First-principles data

hexagonal NaY3SiS7 (space group P63) by PBEsol+SOC -> calculated largest E_g near the Fermi energy 2.016 eV, calculated HOMO-LUMO energy gap ΔE_HL 2.016 eV
rhombohedral NaLiTiTeO6 (space group R3) by DFT-r2SCAN (remark: doubtful) -> electron band mass 1.19 m0